Ga2AlPAs2 (space group P3m1) (-1.5% biaxial strain in the (11-20) plane) was studied in LDA, where its mean electron mass equals 0.36 electron masses.